Crystal & Space group & System & Functional & Volume [Å³ per atom] \\
\hline
Au3InSb2 & I4/mmm & - & r2SCAN & 23.1 \\
Hf2Pt2ZnHg & C2/m & +1.6% biaxial strain in the (001) plane & PBEsol & 17.9 \\
rhombohedral Li$_2$CdSnBr$_6$ & R3 & -0.75% biaxial strain in the (10-10) plane & r2SCAN & 27.5 \\
tetragonal Hf$_4$PtCu & P4/mmm & - & HSE06 & 19.3 \\
cubic ScRhSe & F$\bar{4}$3m & - & LDA & 17.7 \\
monoclinic CuAgGe$_2$N$_2$O$_2$ & Pm & - & r2SCAN & 14.0 \\
Cd4Zn2Se5Te & P3m1 & at 1 GPa & PET-OMat-S (machine-learned potential) & 28.2 \\
monoclinic Ca$_2$Li$_2$HfSe$_5$ & C2/m & - & rev-vdW-DF2 & 22.8 \\